First-principles data

r2SCAN+rVV10 gives the reaction O-Ta(NMe2)4* + H2O2 → O-Ta(NMe2)3(OOH)* + HNMe2 (co-reactant's ligand exchange; following O-H* + Ta(NMe2)5 → O-Ta(NMe2)4* + HNMe2; the grafted Ta is bonded to one O of the surface) on (101)-oriented alpha-cristobalite SiO₂ with a silanol number of 4.9 OH/nm2 (all single silanols) (1.63 nm² surface cell) a pre-reaction HOMO level of the slab relative to E_vac of -5.08 eV, a lowest unoccupied orbital energy of the unreacted slab on the vacuum scale of -1.26 eV and an outward dipole moment of the cell at the transition state relative to the unreacted surface of -0.07 e Å.